Computed values

Formula; Space group; Case; Functional; Remark; Result
ordered ZnS0.2Se0.6Te0.2; R3m, rhombohedral; point defect Cl(S), 1/4 substitution; hybrid DFT (HSE06); doubtful: it includes the strain energy of another functional's geometry; substitution energy 1.53 eV
BaRh2F12; P-1, triclinic; point defect O(F) (site 2 of 6), 1/24 substitution; r2SCAN+D3(BJ); -; "lattice constant a 4.876 angstrom; b 4.896 angstrom; length of lattice vector c 8.892 angstrom; average distance from the dopant atom to the nearest neighboring atom 1.748 angstrom; volume change per atom 0.109 %"
ordered BaAgAs0.5Sb0.5; Amm2, orthorhombic; -; DFT (r2SCAN); -; "lattice constant a 9.160 angstrom; b 4.752 angstrom; length of lattice vector c 8.230 angstrom; density ρ 6.370 g/cc; mean nearest-neighbour (NN) spacing 3.002 angstrom; average distance between Ba and its 12 nearest neighbours 3.574 angstrom"
Ti8ZnSb2; C2/m; (001) surface, 12.7 Å film; DFT (r2SCAN); -; "mean nearest-neighbour (NN) spacing 2.780 angstrom; film thickness measured between the outermost atomic centers 11.66 angstrom; smallest interatomic separation 2.708 angstrom"
SnSi4Ge4C; Cm, monoclinic; -; DFT (r2SCAN); -; ΔEf 0.20 eV per atom
Ti2Pt3Zn2; R-3m, rhombohedral; (0001)-oriented surface, 13.2 Å thick film; DFT-PBEsol; -; workfunction 4.51 eV
Na2NiPbO4; P2/m, monoclinic; -; MACE-MPA-0 (machine-learned potential); -; "modulus of rigidity (Hill average) 56.22 GPa; E_Hill 139.7 GPa; Hill-averaged Poisson ratio 0.242"
BaPt2P2; I4/mmm; neutral P interstitial, 25-atom cell; DFT (LDA); -; DOS near EF (about ±0.4 eV) 0.393 states/eV per atom
ScNi2Al2; P4/nmm, tetragonal; (100)-oriented surface, 5.7 Å thick film; vdW-DF-cx; -; workfunction 4.29 eV
Mn3AuN; Pm-3m; neutral B interstitial, 35-atom cell, from the pure elements; r2SCAN+rVV10; "not the ground state; doubtful: it includes the strain energy of another functional's geometry"; formation enthalpy 1.40 eV
LaIr3Ni2; P6/mmm, hexagonal; point defect Vac(La)^{0}, calculated in a cell of 36 atoms; hybrid DFT (HSE06); -; DOS near EF (about ±0.4 eV) 0.612 states/eV per atom
Sc5GaN6; C2/m, monoclinic; -; DFT (r2SCAN); -; theoretical minimum direct energy gap 1.751 eV
ordered Cs0.5RbKLi0.5Bi; R-3m, rhombohedral; -; DFT (r2SCAN); -; "modulus of rigidity (Hill average) 5.18 GPa; E_Hill 13.55 GPa; elastic modulus C11 25.87 GPa; elastic modulus C12 7.86 GPa; elastic modulus C13 2.89 GPa; elastic modulus C33 26.90 GPa"
NaSnF2Br; P2_1/m, monoclinic; -; DFT-PBEsol; without LO-TO splitting; highest optical phonon frequency at Γ 398 cm-1
Ca4In3; R-3, rhombohedral; -; PET-OMat-S (machine-learned potential); without LO-TO splitting; highest optical phonon frequency at Γ 219 cm-1
NbMoPt4; Pmmm, orthorhombic; (110)-oriented surface, 4.5 Å thick film; DFT-PBEsol; -; DOS near EF (about ±0.2 eV) 0.706 states/eV per atom